Calculated properties

## the gas-phase ligand exchange Pt(MeCp)(CH3)3 + SiH2Cl2 → PtH(MeCp)(CH3)2 + SiHCl2CH3
ωB97X-D3(BJ) results
new Pt–H bond length in the first product: 1.54 Å
Mayer bond order (MBO) of the newly formed Pt–H bond in the first product: 0.87
charge on Pt in the first product from Hirshfeld population analysis: 0.41 e
Si-C bond length in the second product (bond formed by the reaction): 1.85 Å
Mayer bond order (MBO) of the newly formed Si–C bond in the second product: 1.15
Si Hirshfeld charge (product 2): 0.36 e